First-principles data

formula	system	functional	remark	common logarithm of the forward reaction rate coefficient (per second, from the adsorbed state) at 250 °C
clean W(110) surface	reaction HfCl4 → HfCl3* + Cl* at a full inhibitor layer of butylsilane (bound by SiH3(nBu) → SiC4H11* + ½ H2; 4.7 per nm²), less one molecule per cell,, at a gas pressure of 10 Pa, in a 1.48 nm² simulation cell	transition-state theory on rev-vdW-DF2//r2SCAN+rVV10	not checked against measurements; from a constrained structure, not a true saddle; the reference layer relaxed to a lower form; the top may be a constrained point on the way into the layer; with estimated vibrations	5.2
amorphous HfO2 film surface with an areal OH density of 6.7/nm²	reaction O-H* + Hf(NEtMe)4 → O-Hf(NEtMe)3* + HNEtMe (Hf(NEtMe)4 = tetrakis(ethylmethylamido)hafnium) at a full inhibitor layer of ethanol (bound by EtOH + OH* → C2H5O* + H2O; 5.9 per nm²), at a gas pressure of 10 Pa, in a 1.19 nm² simulation cell	transition-state theory on optB88-vdW//r2SCAN+rVV10	not checked against measurements; a lower path may exist; crowded by its periodic images; from a constrained structure, not a true saddle; one patch of a glass that a learned potential made; with estimated vibrations	-43.3
bare Cu(111)	reaction [C6H4N3]* + Ru(tmm)(CO)3 → [C6H4N3]Ru(tmm)(CO)2* + CO (Ru(tmm)(CO)3 = tricarbonyl(trimethylenemethane)ruthenium) at a full inhibitor layer of benzotriazole (bound by benzotriazole → C6H4N3* + ½ H2; 4.7 per nm²), 1.48 nm² cell, gas at 10 Pa	transition-state theory on rev-vdW-DF2//r2SCAN+rVV10	not checked against measurements; from a constrained structure, not a true saddle; with estimated vibrations	-28.4
SiOCH, modeled as methylated amorphous SiO2 with 2.8 Si-CH3 and 1.4 OH per nm²	reaction Si(NCO)4 → SiC4N4O4(CH3)* (in which the surface's Si-C bond parts, with what it took from the surface in brackets), at a gas pressure of 10 Pa, in a 1.45 nm² simulation cell	transition-state theory on ωB97M-V//r2SCAN+rVV10	r2SCAN+rVV10 missed its lab check on sticking probabilities; one patch of a glass that a learned potential made; the slab may have a lower form; with estimated vibrations	-14.9